Simulation summary

formula & system & theory & remark & reaction energy (from the separated reactants to the adsorbed products) [eV] \\
\hline
bare amorphous HfO2 & reaction Hf(NMe2)4 → Hf(NMe2)3* + NMe2* (Hf(NMe2)4 = tetrakis(dimethylamido)hafnium) at a full inhibitor layer of butanethiol (bound by BuSH → C4H9S* + H*; 0.8 per nm²), 1.19 nm² cell & HSE06-D3(BJ)//r2SCAN+rVV10 & not checked against measurements; one patch of a glass that a learned potential made & -2.49 \\